Calculated properties

thermal ALD of NiAl on Al/Ni-terminated NiAl(110) from Ni(dmap)2, then Al(N(CH3)2)3, then H2, doses: 10 Pa for 2 s then 100 Pa for 10 s then 100 Pa for 10 s, with 5 s purges, dmap: 1-dimethylamino-2-propoxide
functional: a mean-field microkinetic model on rev-vdW-DF2 (worse than guessing on published processes)
remark: this model missed its lab check; growth from the precursor alone may be false; the model has no sink for the precursor's carbon, so any that stays limits growth; saturation is unsure, as dense layers rebuild the surface; growth, off the film's composition, with solid Al2O3 favoured; the co-reactant alone keeps depositing its own metal; not yet steady
net Al atom uptake per ALD cycle at 300 °C: 7.0 atoms/nm²
net Ni atom uptake per ALD cycle at 300 °C: 3.9 atoms/nm²